Simulation summary

| Formula | Symmetry | Method | Computed band-gap energy [eV] | lab value |
|---|---|---|---|---|
| SrAl2Ge2O8 | C2/c | r2SCAN | 4.60 | - |
| Cs<sub>3</sub>NbCl<sub>8</sub> | #186 | HSE06 | 1.91 | - |
| BaGa2GeSe6 | P1 | HSE06 | 2.78 | BaGa2GeSe6 (trigonal, R3): band gap 2.22 eV |
| Ni<sub>25</sub>Si<sub>9</sub> | #147 | r2SCAN | 0.00 | - |